Formula	System	Method	Remark	Result
β-Si3N4(0001) with 6.0 OH and 6.0 NH per nm²	F atom (bonded to B; accepting an H bond from N; one of 2 alike) of intact adsorbed BF3, coverage 0.67 per nm²	r²SCAN+rVV10	the surface is metastable, as it has a lower form; a bond of the surface opens	bond length F-B 1.43 Å; hydrogen-bond length from H to its acceptor (accepted from N) 2.10 Å; height above the adsorbate-free surface's top heavy atom 0.6 Å
silicon (100) surface (2×1) whose dimers each carry one hydrogen atom and one NH₂ group, with all the groups on the same side of the row	F atom (bonded to B; one of 3 alike) of intact adsorbed BF3, coverage 0.85 × 10¹⁴ cm⁻²	r²SCAN+rVV10	-	bond length F-B 1.39 Å; height above the adsorbate-free surface's top heavy atom -0.4 Å